- clean C54-TiSi2(001) slab, surface Ti atom (bonded to 7 Si, and to F of the adsorbate; 0.1 Å above the adsorbate-free surface's top heavy atom) beside intact adsorbed MoF6, at a coverage of 0.64/nm²: RPBE ΔSCF on r2SCAN+rVV10 geometries (remark: its lab check passed, but had no case like this; the thin slab distorts; the surface is metastable, as it has a lower form; partly dissociated, with a bond stretched by over 18%; at best metastable, as a reacted form is lower; a bond of the surface opens) ΔEB(Ti 2p3/2) relative to the substrate line 0.72 eV
- acetylacetone (enol) adsorbed on Si(111), with one H on each top Si atom, coverage 0.87 per nm², reacted: C5H9O2 (with H from the surface, on Si): rev-vdW-DF2//r2SCAN+rVV10 (remark: not checked against measurements; other products may be lower) ΔE_ads, reactive, from the gas phase (exothermic < 0) -0.99 eV
- SiMe4 adsorbed on amorphous InGaZnO4 with 6.9 OH per nm², not dissociated, surface concentration 0.86E14 cm-2: r2SCAN+rVV10 (remark: not checked against measurements; one small patch, and a learned potential made the glass; the surface is metastable, as it has a lower form) ΔE_ads (negative means binding) -0.60 eV
- adsorbed cyclic CH(SiH2)CHCHCHCH on the Si-terminated RhSi(011) surface (MnP structure type, lattice parameters b < a < c): r2SCAN+rVV10//rev-vdW-DF2 (remark: the same calculation in rev-vdW-DF2 missed its lab check) ΔE_form with SiH4, CH4 and H2 gases as the energy reference 3.93 eV
- atomic hydrogen adsorbed on the Al-terminated (100) surface of RuAl with 13.0 preadsorbed fluorine atoms per nm², 1.07 nm² of surface per periodic cell: RPBE//rev-vdW-DF2 (remark: the same calculation in rev-vdW-DF2 missed its lab check on clean surfaces; the surface itself rearranges) energy of formation from H2(g) -0.22 eV, adsorption energy penalty vs. the clean surface (positive = weaker binding) -0.06 eV
- F-for-O substitution in amorphous Ga-Zn oxide with 1 Ga to every 5 Zn, at an O site with original Zn–O bond lengths of 1.96, 2.00, 2.02 and 2.03 Å: DFT-r2SCAN (remark: a learned potential made the glass; not checked against measurements; one site in one model; the ion has left its site, so it's more like an interstitial near a neutral vacancy; in a larger cell the conduction band may take its electrons) transition level (+/-) below Ec -0.73 eV
- Si3N4, recoiling N atom, β-Si3N4 structure, off the threefold axes, bonded to 3 Si, 182-atom cell at 0 K, kicked along [-0.28 -0.4 0.68 1], 27° from pointing at a bonded neighbour, on a line that passes 0.5 Å from the N atom 2.8 Å ahead, one trajectory after a recoil of 27.1 eV: PBEsol on r2SCAN geometries (remark: not checked against measurements) excess energy of the relaxed damaged cell over the undamaged cell 9.18 eV
- wurtzite InN (space group P63mc), interstitial F: DFT-r2SCAN Bader charge of the F atom in charge state -1 -0.84 e
- Co(CH2CHCH2)(CO)3 adsorbed on Al/Co-terminated CoAl(110): detailed balance with unit sticking on r2SCAN+rVV10//rev-vdW-DF2 (remark: the same calculation in rev-vdW-DF2 missed its lab check on binding energies; the slab's lower magnetic state isn't used) log10 of the desorption rate constant in s⁻¹ at 200 °C 9.1, log10 of the desorption rate constant in s⁻¹ at 300 °C 10.7, log10 of the desorption rate constant in s⁻¹ at 400 °C 11.7
- β-silicon carbide, B hopping between interstitial positions, path: the lowest for long-range travel, charge +3: DFT-r2SCAN (remark: not checked against measurements) migration energy barrier 2.92 eV, ΔVm (> 0 if the migration barrier rises under compression) 4.4 Å3, strain derivative of the migration barrier for biaxial strain in the (001) plane (tensile positive), minimum over orientations -105 meV/%, highest slope of migration energy vs. tensile biaxial strain in the (001) plane among hop orientations -67 meV/%, minimum strain derivative of the migration barrier over orientations, uniaxial stress along [110] (tensile strain positive) -158 meV/%, maximum strain derivative of the migration barrier over orientations, uniaxial stress along [110] (tensile strain positive) 47 meV/%
- Ru(0001) surface with a 1/4 ML p(2×2) oxygen adlayer in hcp hollow sites, B atom (in BH2; bonded to 2 H, and to O and 3 Ru of the surface) of reacted BH3 (split into BH2 (on O and Ru) and H (on Ru)), at a coverage of 0.99/nm²: r2SCAN+rVV10 (remark: other products may be lower) minimum B–H bond length 1.38 Å, d_max(B–H) 1.39 Å, length of the B-O bond to the substrate 1.32 Å, min. B-Ru bond length (to surface) 2.24 Å, maximum bond length r_max(B–Ru_surf) 2.26 Å, height relative to the topmost heavy atom of the surface before adsorption 0.4 Å
- tetragonal (P4mm) BaTiO3(001) sandwiched between SrO-terminated SrRuO3(001) electrodes under short-circuit conditions, 17 cation planes with TiO2 outermost, ε_biaxial = -0.6%, SrRuO3 (Pm-3m perovskite) strained to the film's in-plane cell, sharp-interface monodomain model: r2SCAN+rVV10 (remark: not checked against measurements; sensitive to spin) out-of-plane internal field E_int in the film (positive if parallel to the polarization) -2.8 MV/cm
- SiO2 layer on Si(001), Si dangling bond (backed by three Si, a model of the Pb1 centre) with added S near the interface, 0.7 Å deep in Si, measured from interface 2: HISS (remark: one site in one model; the site was built around H, so may be tight; a lower structure may be missing; the passivant also bonds to other atoms; not checked against measurements) passivation reaction energy (negative if exothermic) exchanging atoms with orthorhombic S8 (Fermi level at mid-gap of Si) -0.44 eV, passivation reaction energy (negative if exothermic) from H2S, releasing H2 (Fermi level at mid-gap of Si) 0.06 eV
- an isolated pair of neutral Na and Tl atoms, lowest electronic state found, head-on collision, by centre-of-mass energy: scalar-relativistic Hartree-Fock (remark: not checked against measurements; lacks spin-orbit coupling, which matters here) minimum approach distance at an energy of 1 eV 2.334 Å, minimum approach distance at an energy of 3 eV 2.021 Å, minimum approach distance at an energy of 10 eV 1.639 Å, minimum approach distance at an energy of 30 eV 1.334 Å, minimum approach distance at an energy of 100 eV 1.043 Å
- a Si dangling bond (backed by two Ge and one O) near the interface of HfO2/SiO2 on Si0.75Ge0.25(001) strained to Si, 0.4 Å into the Si0.75Ge0.25 from interface 4, the lower (001) face of Si0.75Ge0.25 against SiO2, total charge 0, reaction: Si-H + NH3 → Si-NH2 + H2: r2SCAN+rVV10 + transition-state theory with a kT/h prefactor (remark: one path at one site in one model; the products have a lower arrangement; not checked against measurements) decadic logarithm of the ZPVE-corrected rate constant of the reverse reaction in s⁻¹ at 125 °C -4.8, decadic logarithm of the ZPVE-corrected rate constant of the reverse reaction in s⁻¹ at 400 °C 2.7
- MoH2Cp2 adsorbed on Mo(111): detailed balance with unit sticking on rev-vdW-DF2 (remark: this method missed its lab check on binding energies; some starts fell apart, so it may be short-lived) log10 of the desorption rate constant in s⁻¹ at 200 °C -22.4, log10 of the desorption rate constant in s⁻¹ at 300 °C -15.4, log10 of the desorption rate constant in s⁻¹ at 400 °C -10.4